{"compound": "Mo₃Co₃N", "space_group": "Fd3̄m", "method": "DFT (PBEsol)", "volume [Å³/atom]": 11.4}